DFT results

At the r2SCAN+rVV10 level, a shorted capacitor of tetragonal (P4mm) KNbO3 (001) between TiN(001) electrodes (16 cation planes thick, ending in NbO2 below and KO above, rock-salt TiN strained to fit the film, started as one domain, polarized away from the top interface, at the interface that the polarization points toward) (remark: not checked against measurements; the electrode is strained by up to 6.0%) shows an areal density of contacts from the film's O to the electrode's Ti of 12.7 per nm², a shortest length of contacts from the film's O to the electrode's Ti of 2.06 Å, a mean length of contacts from the film's O to the electrode's Ti of 2.06 Å, an areal density of contacts from the film's Nb to the electrode's N of 6.3 per nm², a shortest length of contacts from the film's Nb to the electrode's N of 2.21 Å and a mean length of contacts from the film's Nb to the electrode's N of 2.21 Å.